{"compound": "ScAlAs2", "space_group": "P4/mmm", "method": "DFT-PBEsol", "remark": "doubtful", "DOS within ~0.2 eV of E_F [states/eV per atom]": 0.225}
{"compound": "zinc-blende CuCl", "space_group": "F-43m", "system": "+3% uniaxial strain along [110]", "method": "DFT-PBE", "D_calc [g/cm3]": 4.092, "average nearest-neighbor distance [Å]": 2.350, "shortest Cl nearest-neighbour distance [Å]": 2.350, "longest Cl–neighbour distance in the first coordination sphere [Å]": 2.362, "lab value": "unstrained CuCl (nantokite, F-43m): density 4.14 g/cm³ (measured specific gravity)"}
{"compound": "W2NbCN2", "space_group": "C2", "system": "[100]–[010] shear strain: +2.25%", "method": "DFT-PBEsol", "DOS within ~0.2 eV of E_F [states/eV per atom]": 0.297, "strain energy E_s [meV/atom]": 3.738, "shear stress τ [GPa]": 5.224}
{"compound": "InGa2Al3N6", "space_group": "Cm", "system": "-2.4% biaxial strain in the (010) plane", "method": "PET-OMat-S (machine-learned potential)", "strain energy E_s [meV/atom]": 15.34, "average in-plane stress (tensile positive) [GPa]": -8.569}